Simulation summary

## elementary step CCHCHCHCC* + * → CCHCHCHC* + C* on Pt(111)
rev-vdW-DF2 results
C···C distance in the TS, breaking bond: 1.98 Å
imaginary frequency of the transition state (magnitude, rigid slab): 364 cm-1
Q_ads^TS (Bader, net): -0.44 e
ZPE correction to E_a,fwd: -0.07 eV

## dissociation step *CHCCCHCCO → *CHCCCHC + *CO on the (100) facet of Ir
rev-vdW-DF2 results
C···C distance in the TS, breaking bond: 2.00 Å
imaginary frequency of the transition state (magnitude, rigid slab): 518 cm-1
Q_ads^TS (Bader, net): -0.87 e
ZPE correction to E_a,fwd: -0.06 eV